First-principles data

Ge5Si3 (Pmm2), neutral Ge vacancy (next to 1 Ge and 3 Si), 32-atom cell / r2SCAN / average outward relaxation of the first-neighbor shell around the defect: -0.177 Å / maximum host-atom displacement: 0.311 Å
monoclinic Sn2SSe3 (C2/m, no. 12), freestanding sheet, 1L nanosheet / PBE+D3(BJ) / cleavage energy: 0.35 J m-2
orthorhombic SrSnS3 (Pnma, no. 62), (010) face, 7.7 Å slab / r2SCAN / computed E_g (direct): 1.651 eV
ferroelectric orthorhombic ZrO2, (100) face, 10.4 Å slab / HSE06@PBE / valence band maximum below the vacuum level: 8.55 eV